Computed values

| Formula | Space group | System | Theory | Remark | Distance from Cl to Si (the 2nd to 3rd nearest Si) [Å] | Stretching force constant between Cl and Si (the 2nd to 3rd nearest Si) [eV/Å²] |
|---|---|---|---|---|---|---|
| 3C-SiC | F-43m | interstitial Cl, charge +1 | GGA-PBEsol | from a small supercell, whose images affect the defect strongly | 2.39 | 5.5 |